{"compound": "rhombohedral SrMnC2O6", "space_group": "R-3", "method": "PET-OMat, harmonic, on a structure that the potential relaxed and DFT didn't", "MLIP-predicted lowest ω_opt(Γ) (< 0 if imaginary) [cm⁻¹]": 94, "ML-potential frequency of the top Gamma-point phonon excluding the LO shift [cm⁻¹]": 1395, "MLIP-predicted frequency of the softest cell-doubling mode (negative for an unstable mode) [cm⁻¹]": 40, "wavenumber of the largest imaginary mode from a machine-learned force field (written as negative, 0 if absent) [cm⁻¹]": 0, "MLIP maximum phonon frequency [cm⁻¹]": 1486, "average phonon frequency from a machine-learning interatomic potential [cm⁻¹]": 511}
{"compound": "trigonal AlMgSb", "space_group": "P3m1", "method": "PET-MAD, harmonic, on a structure that the potential relaxed and DFT didn't", "MLIP-predicted lowest ω_opt(Γ) (< 0 if imaginary) [cm⁻¹]": -10, "ML-potential frequency of the top Gamma-point phonon excluding the LO shift [cm⁻¹]": 377, "MLIP-predicted frequency of the softest cell-doubling mode (negative for an unstable mode) [cm⁻¹]": -95, "wavenumber of the largest imaginary mode from a machine-learned force field (written as negative, 0 if absent) [cm⁻¹]": -95, "MLIP maximum phonon frequency [cm⁻¹]": 389}
{"compound": "trigonal Pb2Os5Na3", "space_group": "P-3m1", "method": "PET-MAD, harmonic, on a structure that the potential relaxed and DFT didn't", "MLIP-predicted lowest ω_opt(Γ) (< 0 if imaginary) [cm⁻¹]": -21, "ML-potential frequency of the top Gamma-point phonon excluding the LO shift [cm⁻¹]": 214, "MLIP-predicted frequency of the softest cell-doubling mode (negative for an unstable mode) [cm⁻¹]": -30, "wavenumber of the largest imaginary mode from a machine-learned force field (written as negative, 0 if absent) [cm⁻¹]": -30, "MLIP maximum phonon frequency [cm⁻¹]": 215}
{"compound": "triclinic Mg2BiSe3F", "space_group": "P-1", "method": "PET-MAD, harmonic, on a structure that the potential relaxed and DFT didn't", "MLIP-predicted lowest ω_opt(Γ) (< 0 if imaginary) [cm⁻¹]": 11, "ML-potential frequency of the top Gamma-point phonon excluding the LO shift [cm⁻¹]": 539, "MLIP-predicted frequency of the softest cell-doubling mode (negative for an unstable mode) [cm⁻¹]": -62, "wavenumber of the largest imaginary mode from a machine-learned force field (written as negative, 0 if absent) [cm⁻¹]": -62, "MLIP maximum phonon frequency [cm⁻¹]": 539}
{"compound": "orthorhombic Al2ScN3", "space_group": "Amm2", "method": "PET-MAD, harmonic, on a structure that the potential relaxed and DFT didn't", "MLIP-predicted lowest ω_opt(Γ) (< 0 if imaginary) [cm⁻¹]": 33, "ML-potential frequency of the top Gamma-point phonon excluding the LO shift [cm⁻¹]": 884, "MLIP-predicted frequency of the softest cell-doubling mode (negative for an unstable mode) [cm⁻¹]": -57, "wavenumber of the largest imaginary mode from a machine-learned force field (written as negative, 0 if absent) [cm⁻¹]": -57, "MLIP maximum phonon frequency [cm⁻¹]": 892}
{"compound": "monoclinic BiAu7Cr", "space_group": "C2/m", "method": "PET-OMat, harmonic, on a structure that the potential relaxed and DFT didn't", "MLIP-predicted lowest ω_opt(Γ) (< 0 if imaginary) [cm⁻¹]": 3, "ML-potential frequency of the top Gamma-point phonon excluding the LO shift [cm⁻¹]": 176, "MLIP-predicted frequency of the softest cell-doubling mode (negative for an unstable mode) [cm⁻¹]": -1, "MLIP maximum phonon frequency [cm⁻¹]": 178}
{"compound": "Cd2BeO3", "space_group": "Pca21", "method": "PET-MAD, harmonic, on a structure that the potential relaxed and DFT didn't", "MLIP-predicted lowest ω_opt(Γ) (< 0 if imaginary) [cm⁻¹]": 26, "ML-potential frequency of the top Gamma-point phonon excluding the LO shift [cm⁻¹]": 967, "MLIP-predicted frequency of the softest cell-doubling mode (negative for an unstable mode) [cm⁻¹]": 13, "wavenumber of the largest imaginary mode from a machine-learned force field (written as negative, 0 if absent) [cm⁻¹]": 0, "MLIP maximum phonon frequency [cm⁻¹]": 995, "average phonon frequency from a machine-learning interatomic potential [cm⁻¹]": 356}
{"compound": "NiIn4C2", "space_group": "P-3", "method": "PET-MAD, harmonic, on a structure that the potential relaxed and DFT didn't", "MLIP-predicted lowest ω_opt(Γ) (< 0 if imaginary) [cm⁻¹]": 6, "ML-potential frequency of the top Gamma-point phonon excluding the LO shift [cm⁻¹]": 1491, "MLIP-predicted frequency of the softest cell-doubling mode (negative for an unstable mode) [cm⁻¹]": -24, "wavenumber of the largest imaginary mode from a machine-learned force field (written as negative, 0 if absent) [cm⁻¹]": -24, "MLIP maximum phonon frequency [cm⁻¹]": 1523}
{"compound": "orthorhombic TiMnCaN3", "space_group": "Cmcm", "method": "PET-OMat, harmonic, on a structure that the potential relaxed and DFT didn't", "MLIP-predicted lowest ω_opt(Γ) (< 0 if imaginary) [cm⁻¹]": 69, "ML-potential frequency of the top Gamma-point phonon excluding the LO shift [cm⁻¹]": 780, "MLIP-predicted frequency of the softest cell-doubling mode (negative for an unstable mode) [cm⁻¹]": 35, "wavenumber of the largest imaginary mode from a machine-learned force field (written as negative, 0 if absent) [cm⁻¹]": 0, "MLIP maximum phonon frequency [cm⁻¹]": 780, "average phonon frequency from a machine-learning interatomic potential [cm⁻¹]": 332}
{"compound": "YAu3S3", "space_group": "P2/c", "method": "PET-MAD, harmonic, on a structure that the potential relaxed and DFT didn't", "MLIP-predicted lowest ω_opt(Γ) (< 0 if imaginary) [cm⁻¹]": 12, "ML-potential frequency of the top Gamma-point phonon excluding the LO shift [cm⁻¹]": 397, "MLIP-predicted frequency of the softest cell-doubling mode (negative for an unstable mode) [cm⁻¹]": 7, "wavenumber of the largest imaginary mode from a machine-learned force field (written as negative, 0 if absent) [cm⁻¹]": 0, "MLIP maximum phonon frequency [cm⁻¹]": 398, "average phonon frequency from a machine-learning interatomic potential [cm⁻¹]": 169}
{"compound": "orthorhombic Sn2SrO5", "space_group": "Pbam", "method": "PET-MAD, harmonic, on a structure that the potential relaxed and DFT didn't", "MLIP-predicted lowest ω_opt(Γ) (< 0 if imaginary) [cm⁻¹]": 81, "ML-potential frequency of the top Gamma-point phonon excluding the LO shift [cm⁻¹]": 725, "MLIP-predicted frequency of the softest cell-doubling mode (negative for an unstable mode) [cm⁻¹]": 54, "wavenumber of the largest imaginary mode from a machine-learned force field (written as negative, 0 if absent) [cm⁻¹]": 0, "MLIP maximum phonon frequency [cm⁻¹]": 740, "average phonon frequency from a machine-learning interatomic potential [cm⁻¹]": 343}
{"compound": "orthorhombic MnGeS3", "space_group": "C2221", "method": "PET-OMat, harmonic, on a structure that the potential relaxed and DFT didn't", "MLIP-predicted lowest ω_opt(Γ) (< 0 if imaginary) [cm⁻¹]": 80, "ML-potential frequency of the top Gamma-point phonon excluding the LO shift [cm⁻¹]": 383, "MLIP-predicted frequency of the softest cell-doubling mode (negative for an unstable mode) [cm⁻¹]": 37, "wavenumber of the largest imaginary mode from a machine-learned force field (written as negative, 0 if absent) [cm⁻¹]": 0, "MLIP maximum phonon frequency [cm⁻¹]": 396, "average phonon frequency from a machine-learning interatomic potential [cm⁻¹]": 211}
{"compound": "CaSc5Mn3", "space_group": "P21/m", "method": "PET-OMat, harmonic, on a structure that the potential relaxed and DFT didn't", "MLIP-predicted lowest ω_opt(Γ) (< 0 if imaginary) [cm⁻¹]": -16, "ML-potential frequency of the top Gamma-point phonon excluding the LO shift [cm⁻¹]": 292, "MLIP-predicted frequency of the softest cell-doubling mode (negative for an unstable mode) [cm⁻¹]": -19, "wavenumber of the largest imaginary mode from a machine-learned force field (written as negative, 0 if absent) [cm⁻¹]": -19, "MLIP maximum phonon frequency [cm⁻¹]": 292}
{"compound": "monoclinic AuGeN", "space_group": "P21/m", "method": "PET-MAD, harmonic, on a structure that the potential relaxed and DFT didn't", "MLIP-predicted lowest ω_opt(Γ) (< 0 if imaginary) [cm⁻¹]": 7, "ML-potential frequency of the top Gamma-point phonon excluding the LO shift [cm⁻¹]": 912, "MLIP-predicted frequency of the softest cell-doubling mode (negative for an unstable mode) [cm⁻¹]": -33, "wavenumber of the largest imaginary mode from a machine-learned force field (written as negative, 0 if absent) [cm⁻¹]": -33, "MLIP maximum phonon frequency [cm⁻¹]": 934}
{"compound": "monoclinic TiTeF8", "space_group": "P21/c", "method": "PET-MAD, harmonic, on a structure that the potential relaxed and DFT didn't", "MLIP-predicted lowest ω_opt(Γ) (< 0 if imaginary) [cm⁻¹]": 25, "ML-potential frequency of the top Gamma-point phonon excluding the LO shift [cm⁻¹]": 738, "MLIP-predicted frequency of the softest cell-doubling mode (negative for an unstable mode) [cm⁻¹]": 18, "MLIP maximum phonon frequency [cm⁻¹]": 740}
{"compound": "Bi2CoSnO6", "space_group": "C2/c", "method": "PET-OMat, harmonic, on a structure that the potential relaxed and DFT didn't", "MLIP-predicted lowest ω_opt(Γ) (< 0 if imaginary) [cm⁻¹]": 46, "ML-potential frequency of the top Gamma-point phonon excluding the LO shift [cm⁻¹]": 594, "MLIP-predicted frequency of the softest cell-doubling mode (negative for an unstable mode) [cm⁻¹]": 34, "wavenumber of the largest imaginary mode from a machine-learned force field (written as negative, 0 if absent) [cm⁻¹]": 0, "MLIP maximum phonon frequency [cm⁻¹]": 604, "average phonon frequency from a machine-learning interatomic potential [cm⁻¹]": 277}
{"compound": "monoclinic Cu5Si2", "space_group": "C2/m", "method": "PET-MAD, harmonic, on a structure that the potential relaxed and DFT didn't", "MLIP-predicted lowest ω_opt(Γ) (< 0 if imaginary) [cm⁻¹]": 90, "ML-potential frequency of the top Gamma-point phonon excluding the LO shift [cm⁻¹]": 352, "MLIP-predicted frequency of the softest cell-doubling mode (negative for an unstable mode) [cm⁻¹]": 66, "wavenumber of the largest imaginary mode from a machine-learned force field (written as negative, 0 if absent) [cm⁻¹]": 0, "MLIP maximum phonon frequency [cm⁻¹]": 353, "average phonon frequency from a machine-learning interatomic potential [cm⁻¹]": 193}
{"compound": "monoclinic TiSrBaF6", "space_group": "P21", "method": "PET-OMat, harmonic, on a structure that the potential relaxed and DFT didn't", "MLIP-predicted lowest ω_opt(Γ) (< 0 if imaginary) [cm⁻¹]": -37, "ML-potential frequency of the top Gamma-point phonon excluding the LO shift [cm⁻¹]": 420, "MLIP-predicted frequency of the softest cell-doubling mode (negative for an unstable mode) [cm⁻¹]": -40, "wavenumber of the largest imaginary mode from a machine-learned force field (written as negative, 0 if absent) [cm⁻¹]": -40, "MLIP maximum phonon frequency [cm⁻¹]": 420}
{"compound": "monoclinic ZrPd2CoO6", "space_group": "C2/m", "method": "PET-OMat, harmonic, on a structure that the potential relaxed and DFT didn't", "MLIP-predicted lowest ω_opt(Γ) (< 0 if imaginary) [cm⁻¹]": 65, "ML-potential frequency of the top Gamma-point phonon excluding the LO shift [cm⁻¹]": 732, "MLIP-predicted frequency of the softest cell-doubling mode (negative for an unstable mode) [cm⁻¹]": 39, "wavenumber of the largest imaginary mode from a machine-learned force field (written as negative, 0 if absent) [cm⁻¹]": 0, "MLIP maximum phonon frequency [cm⁻¹]": 757, "average phonon frequency from a machine-learning interatomic potential [cm⁻¹]": 338}
{"compound": "triclinic WInO3", "space_group": "P-1", "method": "PET-MAD, harmonic, on a structure that the potential relaxed and DFT didn't", "MLIP-predicted lowest ω_opt(Γ) (< 0 if imaginary) [cm⁻¹]": 64, "ML-potential frequency of the top Gamma-point phonon excluding the LO shift [cm⁻¹]": 757, "MLIP-predicted frequency of the softest cell-doubling mode (negative for an unstable mode) [cm⁻¹]": 36, "wavenumber of the largest imaginary mode from a machine-learned force field (written as negative, 0 if absent) [cm⁻¹]": 0, "MLIP maximum phonon frequency [cm⁻¹]": 757, "average phonon frequency from a machine-learning interatomic potential [cm⁻¹]": 332}
{"compound": "tetragonal PtLaPO", "space_group": "P4/nmm", "method": "PET-MAD, harmonic, on a structure that the potential relaxed and DFT didn't", "MLIP-predicted lowest ω_opt(Γ) (< 0 if imaginary) [cm⁻¹]": 14, "ML-potential frequency of the top Gamma-point phonon excluding the LO shift [cm⁻¹]": 416, "MLIP-predicted frequency of the softest cell-doubling mode (negative for an unstable mode) [cm⁻¹]": -16, "wavenumber of the largest imaginary mode from a machine-learned force field (written as negative, 0 if absent) [cm⁻¹]": -16, "MLIP maximum phonon frequency [cm⁻¹]": 489}
{"compound": "tetragonal Sr5O3", "space_group": "P4/nmm", "method": "PET-OMat, harmonic, on a structure that the potential relaxed and DFT didn't", "MLIP-predicted lowest ω_opt(Γ) (< 0 if imaginary) [cm⁻¹]": 8, "ML-potential frequency of the top Gamma-point phonon excluding the LO shift [cm⁻¹]": 405, "MLIP-predicted frequency of the softest cell-doubling mode (negative for an unstable mode) [cm⁻¹]": -12, "wavenumber of the largest imaginary mode from a machine-learned force field (written as negative, 0 if absent) [cm⁻¹]": -12, "MLIP maximum phonon frequency [cm⁻¹]": 416}
{"compound": "Sc2Ga3N5", "space_group": "Pmn21", "method": "PET-MAD, harmonic, on a structure that the potential relaxed and DFT didn't", "MLIP-predicted lowest ω_opt(Γ) (< 0 if imaginary) [cm⁻¹]": 60, "ML-potential frequency of the top Gamma-point phonon excluding the LO shift [cm⁻¹]": 746, "MLIP-predicted frequency of the softest cell-doubling mode (negative for an unstable mode) [cm⁻¹]": 35, "wavenumber of the largest imaginary mode from a machine-learned force field (written as negative, 0 if absent) [cm⁻¹]": 0, "MLIP maximum phonon frequency [cm⁻¹]": 751, "average phonon frequency from a machine-learning interatomic potential [cm⁻¹]": 397}
{"compound": "Sr3AuPO2", "space_group": "P3m1", "method": "PET-OMat, harmonic, on a structure that the potential relaxed and DFT didn't", "MLIP-predicted lowest ω_opt(Γ) (< 0 if imaginary) [cm⁻¹]": 8, "ML-potential frequency of the top Gamma-point phonon excluding the LO shift [cm⁻¹]": 415, "MLIP-predicted frequency of the softest cell-doubling mode (negative for an unstable mode) [cm⁻¹]": 4, "wavenumber of the largest imaginary mode from a machine-learned force field (written as negative, 0 if absent) [cm⁻¹]": 0, "MLIP maximum phonon frequency [cm⁻¹]": 415, "average phonon frequency from a machine-learning interatomic potential [cm⁻¹]": 180}